Calculated properties

Compound, Symmetry, expt., Theory, Result
galena (lead sulfide), -, "density = 7500 kg/m³ (cubic, 299 K), cohesive energy = 574.2 kJ/mol (standard enthalpy of atomisation at 298 K)", r²SCAN, mass per unit volume 7.45 g cm⁻³; energy relative to competing phases -367 meV atom⁻¹; cohesive energy (E_coh) 3.55 eV per atom
Sr4Rh, "Cmce, #64", -, r²SCAN, mass per unit volume 3.36 g cm⁻³; energy relative to competing phases -1 meV atom⁻¹; cohesive energy (E_coh) 2.69 eV per atom; total density of states (TDOS) at E_F 0.70 per eV per atom